rev-vdW-DF2 run on the reaction Ru(Me-amd)2(CO)2* → Ru(CH3NC(CH3)NCH2)(Me-amd)(CO)2* + H* on Al-terminated RuAl(100) precovered with 1.9 Me-amd per nm², 1.61 nm² cell, Me-amd: N,N'-dimethylacetamidinate (remark: this method missed its lab check on clean surfaces' barriers; it binds differently on the clean surface) finished: transition-state energy relative to that on the clean surface, both referenced to the gas phase = -0.01 eV
r2SCAN+rVV10 run on Si₀.₅Ge₀.₅(100)(2×1) with one F per dimer atom, etch step H(g) → H (on its neighbour Si), with the surface's Ge-Si parted (the first reaction of H• near the Ge-Si back bond of (*Si)2GeF2; once the site has reacted with 1 F2), near the site: one Si atom starts bonded to Si at 2.35, Ge at 2.39, Ge at 2.39, Ge at 2.40 Å, 1.22 nm² cell (remark: one random arrangement of the alloy) finished: new silicon–hydrogen bond length in the product = 1.52 Å
TASK on r2SCAN+rVV10 geometries run on γ-InSe (R3m) with 2 at.% of the Se sublattice occupied by Cl (3.4×10^20 cm^-3), bulk layered crystal, ordered array of neutral dopants, site bonded to 3 In in the upper half of its layer (along z), undoped r2SCAN+rVV10 lattice, no SOC (remark: the same calculation in HSE06 missed its lab check) finished: calculated doping-induced band gap change between the host-like band edges = -0.030 eV
HSE06 ΔSCF on r2SCAN+rVV10 geometries run on bare α-Al2O3(1-102), O atom (in C2H3O2; bonded to C, and to Al of the surface; accepting an H bond from O; one of 2 alike) of reacted acetic acid (split into C2H3O2 (on Al) and H (on O)), coverage 0.82 per nm² (remark: not checked against measurements; other products may be lower) finished: ΔBE(O 1s) vs. O bonded to C in AcOH(g) = -0.49 eV
r2SCAN+rVV10 run on Al(111) (clean), band of the rock of CH3 bonded to Si (the higher in wavenumber of 2 such; one mode per cell) at the reacting site after the step SiMe3* → SiMe2* + Me* (earlier: SiMe3(NMe2) dissociates at its bond to NMe2), lateral cell size 1.1 nm² (remark: such values missed their lab check in r2SCAN+rVV10; the product may have lower forms) finished: harm. freq. = 848 1/cm, harmonic frequency with H replaced by D = 677 1/cm
r2SCAN+rVV10 run on Si(100)-(2×1), with one H on each dimer atom, etch step (*Si)2(*SiH)Si• + F2(g) → (*Si)2(*SiH)SiF + F(g) (the dangling bond taking F from F2), 1.18 nm² cell (remark: this method missed its lab check on barriers; no saddle was found; other bonds change too; semilocal DFT tends to lower or remove radicals' barriers) finished: overall activation energy (maximum energy rise from any state to any later state, desorption included) = 4.03 eV
RPBE//rev-vdW-DF2 run on Al(CH₃)Cl–Br bond-breaking step Al(CH₃)BrCl* → Al(CH₃)Cl* + Br* on Al-terminated D023-ZrAl₃(110) finished: activation energy (Ea) relative to the adsorbed reactant state = 0.05 eV, TS energy vs. gas-phase reactant = -1.09 eV
r2SCAN-D4//ωB97X-D3(BJ) run on post-reactive complex in the gas-phase abstraction reaction of CrO₂Cl₂ with CH₃ to give CrO₂Cl and CH₃Cl, spin multiplicity 2 (remark: not checked against measurements) finished: H − H(separated reactants) at 298 K = -93.8 kJ/mol